Computed values

Within MACE-MPA-0 (machine-learned potential), PdPt7Ge2 in Cm is found to have a bulk modulus K of 205 GPa.

Within HSEsol, tetragonal LiAgAl₂S₄ in I4̄, No. 82 is found to have a bulk modulus K of 61 GPa.

Within SevenNet-0 (machine-learned potential), Sr3Sc2O6 in I4/mmm is found to have a bulk modulus K of 103 GPa.

tetragonal Ti₄WZn₃ in P4/mmm, No. 123 was studied in PET-OMat-S (machine-learned potential), where its bulk modulus K equals 119 GPa.

Within PBEsol, tetragonal BaMg₂AgAl in I4mm, No. 107 is found to have a bulk modulus K of 40 GPa.

Within HSE06, tetragonal ZrCu₂Ge₂ in I4/mmm, No. 139 is found to have a bulk modulus K of 130 GPa.

A15 Nb₃Ir was studied in PET-OMAD-S (machine-learned potential), where its bulk modulus K equals 206 GPa.

Within PBEsol, Ba2MgS2Cl2 in I4/mmm is found to have a bulk modulus K of 42 GPa.

Ni2AuIn in P4/mmm was studied in HSE06, where its bulk modulus K equals 157 GPa.

Within PET-OMat-S (machine-learned potential), orthorhombic PtAuIn in Imma, No. 74 is found to have a bulk modulus K of 111 GPa.

Within HSEsol, orthorhombic SrLuCo₄Ge₄ in Cmmm, No. 65 is found to have a bulk modulus K of 131 GPa.

trigonal Rb₂YScS₄ in P3̄m1, No. 164 was studied in PBEsol, where its bulk modulus K equals 49 GPa.

Ca3NF3 in Pm-3m was studied in r2SCAN, where its bulk modulus K equals 82 GPa.

Cd2SnSe3S in Cm was studied in PET-OMat-S (machine-learned potential), where its bulk modulus K equals 23 GPa.

Within PBEsol, orthorhombic AgTlTe in Pnma, No. 62 is found to have a bulk modulus K of 46 GPa.

Within PBEsol, monoclinic BaAgBiS₃ in P2₁/m, No. 11 is found to have a bulk modulus K of 48 GPa.

Within PET-OMat-S (machine-learned potential), orthorhombic VTaNbC₃ in Imm2, No. 44 is found to have a bulk modulus K of 286 GPa.

Ti2AuAgAl2 in P-6m2 was studied in EAM (force field), where its bulk modulus K equals 95 GPa.

CuInSn in P4/nmm was studied in PBEsol, where its bulk modulus K equals 71 GPa.

tetragonal ordered AlAs₀.₂Sb₀.₈ in I4̄, No. 82 was studied in PET-OMat-S+D3(BJ) (machine-learned potential), where its bulk modulus K equals 57 GPa.

Within PBEsol, hexagonal Y₂CSe in P6₃/mmc, No. 194 is found to have a bulk modulus K of 105 GPa.

Within PET-OMAD-S (machine-learned potential), cubic Rh₇Pt in Fm3̄m, No. 225 is found to have a bulk modulus K of 283 GPa.

Within MACE-MPA-0+D3(BJ) (machine-learned potential), rhombohedral Be₃Zn₂Se₅ in R3m, No. 160 is found to have a bulk modulus K of 77 GPa.

Within PET-OMAD-S (machine-learned potential), hexagonal SrCu₂Al₃ in P6/mmm, No. 191 is found to have a bulk modulus K of 76 GPa.

Sc6NiRu2Ir3 in C2/m was studied in PBEsol (remark: doubtful: it relaxed to a cell whose proportions differ from the given one's by over 8%), where its bulk modulus K equals 165 GPa.

Within r2SCAN, orthorhombic RbAuS in Cmcm, No. 63 is found to have a bulk modulus K of 17 GPa.

LuTiAl6 in P4/mmm was studied in PBEsol, where its bulk modulus K equals 98 GPa.

triclinic W₈NbMo in P1̄, No. 2 was studied in PET-OMat-S (machine-learned potential), where its bulk modulus K equals 276 GPa.

hexagonal YIr in P6₃/mmc, No. 194 was studied in HSE06 (remark: doubtful: it relaxed to a cell whose proportions differ from the given one's by over 8%), where its bulk modulus K equals 115 GPa.

tetragonal ZrPt₂Zn in P4/mmm, No. 123 was studied in BEEF-vdW, where its bulk modulus K equals 158 GPa.

Within HSE06, CuAuAgIn in I-4m2 is found to have a bulk modulus K of 104 GPa.

Within r2SCAN, Ca6Mg3AgAu2 in Cmmm is found to have a bulk modulus K of 33 GPa.